Formula & System & Method & Remark & Result \\
\hline
the reaction SiHCl2* → SiHCl* + Cl* on Ni-terminated δ-Ni2Si(100) (axes b < a < c) & - & RPBE//rev-vdW-DF2 & not checked against measurements & energy of reaction with all species adsorbed separately -0.05 eV \\
amorphous HfO$_{2}$ with 6.7×10¹⁴ OH/cm² & reaction O-[C3H7Cl2Si]* + HfCp(NMe2)3 → O-Hf(C5H5)(NMe2)2* + [C3H7Cl2Si]NMe2* (HfCp(NMe2)3 = (cyclopentadienyl)tris(dimethylamido)hafnium) at a full inhibitor layer of trichloro(propyl)silane (bound by Si(nPr)Cl3 + H* → SiC3H7Cl2* + HCl; 2.5 per nm²), less one molecule per cell,, slab cell with a surface area of 1.19 nm² & HSE06-D3(BJ)//r²SCAN+rVV10 & not checked against measurements; one patch of a glass that a learned potential made; other bonds change too & E(adsorbed products) − E(separated reactants) -1.02 eV \\
cleavage of chain-like *C6 into *CCCC and *C2 on the (110) facet of Mo & chain-C6: a chain of bare carbon atoms & optB88-vdW//rev-vdW-DF2 & not checked against measurements & energy of reaction with all species adsorbed separately -0.94 eV \\
hydrogen-terminated Si(001)-2×1 surface, in-plane strain +3.0% (positive = tensile) & reaction Sn (second layer) + Si (top layer) → Sn (top layer) + Si (second layer) (direct exchange between the top two layers; the two bonded atoms swap places directly, with no adatom or vacancy to help), lateral cell area of 2.51 nm² & RPBE//r²SCAN+rVV10 & not checked against measurements & energy of the products relative to the reactants 0.11 eV \\
CCHCHC(a) → 2 CHC(a) over the N/Ti-terminated TiN(100) facet & - & r²SCAN+rVV10//rev-vdW-DF2 & not checked against measurements & energy of reaction with all species adsorbed separately 0.97 eV \\
elementary step Rh(CH$_{2}$CHCCH$_{2}$)* + * → Rh* + CH$_{2}$CHCCH$_{2}$* on Rh(111) & - & optB88-vdW//rev-vdW-DF2 & this method puts whole depositions too far uphill & energy of reaction with all species adsorbed separately 0.22 eV \\
Al$_{2}$SiO$_{5}$ in non-crystalline form & reaction Si-O + HF → Si-F + H-O of one molecule with one Si-O bond, breaking one 1.61 Å bond picked to give a low-energy product, where the target Si has 4 bonds to O and the outgoing O has 1 to Si and 1 to Al, meeting at 155° & PBE0-D3(BJ) on r²SCAN+rVV10 geometries & the same calculation in r2SCAN+rVV10 missed its lab check on reaction energies; a learned potential made the glass; other bonds change too; the search is unsure in glasses with a metal; the molecule splits at another bond first & overall reaction energy from the free gas molecule and guest-free glass to the product (negative if downhill) -1.00 eV \\
H/Si(001)-(2×1), H-covered everywhere but the reaction site & reaction AsH2* + H* → AsH* + H2(g) (elimination from an adsorbed fragment; the group's H leaves with the other site's H) at neighbouring atoms of two dimers in one row (Ge-AsH2 and Ge-H), lateral cell area of 2.36 nm² & r²SCAN+rVV10 & not checked against measurements & ΔE$_{rxn}$ (separated products) 1.02 eV \\
clean Cu(111) & reaction [C6H5N]H* + SiH3(NiPr2) → [C6H5N]SiH3* + HNiPr2 (SiH3(NiPr2) = (diisopropylamino)silane) at a full inhibitor layer of aniline (bound by aniline → C6H6N* + ½ H2; 5.4 per nm²), less one molecule per cell,, slab cell with a surface area of 1.48 nm² & rev-vdW-DF2//r²SCAN+rVV10 & not checked against measurements; other bonds change too & E(adsorbed products) − E(separated reactants) 1.00 eV; net reaction energy with reactants and products at infinite separation 1.40 eV \\
the reaction NHN* → NH* + N* on W(110) & - & rev-vdW-DF2 & not checked against measurements & energy of reaction with all species adsorbed separately -2.31 eV \\
Si(111) with one H bonded to every outermost Si atom & etch step (*Si)SiH3 + H(g) → *Si• + SiH4(g) (H• breaking the last Si-Si back bond; once the site has reacted with 2 H2), A = 1.15 nm² per surface cell & RPBE//r²SCAN+rVV10 & not checked against measurements & reaction energy ΔE = E(separated products) − E(separated reactants) -2.26 eV \\
reaction Hf(N(CH3)2)3N* → Hf(N(CH3)2)2N* + N(CH3)2* on Hf/N-terminated HfN(100) & - & optB88-vdW//rev-vdW-DF2 & this method puts whole depositions too far uphill; the program warned about an electronic state & energy of reaction with all species adsorbed separately 0.19 eV \\